compound  symmetry  case  measured  theory  remark  result
PdNiAuAg  Cm  Cu substituting for Pd, 16.7% Cu  -  PBE  doubtful  density of states within about 0.4 eV of the Fermi energy 0.879 states/eV per atom; near-E_F spin polarization -32.52 %
KO3Sn  P4mm, no. 99  -  -  r2SCAN  doubtful  density of states within about 0.4 eV of the Fermi energy 0.742 states/eV per atom
rock-salt lead telluride(0 0 1) surface  -  16.1 Å thick film  -  WC  -  surface energy γ 0.28 J/m²
CuPt-ordered GaInP2(11-20) surface  -  6.0 Å thick film  -  r2SCAN  -  surface energy γ 0.80 J/m²
ScIn2AlO6  R3  -  -  PBEsol  -  unit-cell parameter a 5.265 Å; lattice parameter c 13.96 Å
MoSe4W  C2/m, no. 12  isolated sheet, 1-layer-thick film  -  HSE06@PBE  -  VBM depth below vacuum 5.34 eV
Sc2SeTe2  -  neutral antisite selenium on the tellurium sublattice (6-fold site) in a sheet, supercell size: 35 atoms, reference: pure elements  -  PBEsol  -  formation enthalpy -0.70 eV
PtSTe  P3m1, no. 156  antimony-for-tellurium substitution, substitution level 1/9  -  PBEsol  -  unit-cell parameter a 3.827 Å; lattice parameter c 4.760 Å; average of the 3 shortest interatomic distances from the doping site 2.659 Å; ΔV_atom/V_atom -0.281 %
C40 niobium disilicide  -  -  a = 4.797 Å (hexagonal), density 5.72 g/cm³ (C40, X-ray density)  PBEsol  -  unit-cell parameter a 4.771 Å; lattice parameter c 6.572 Å; mass density 5.731 g/cm3; average nearest-neighbor distance 2.573 Å; shortest interatomic distance d_min 2.558 Å
InGaAl2O6  R3  -  -  PBEsol  -  electron effective mass m* 0.29 m₀
Al2As5In3  Cm, no. 8  tellurium-for-arsenic substitution (site 2 of 5), substitution level 1/15  -  TPSS  doubtful: it includes the strain energy of another functional's geometry  substitution energy E_sub 0.82 eV
CdHgTe2  R3m  (11-20) surface, 4.7 Å film  -  rSCAN  -  VBM depth below vacuum 5.51 eV